First-principles data

According to HSE06, orthorhombic K2CoTiS4 (space group Fddd) has a computed least direct gap of 2.73 eV.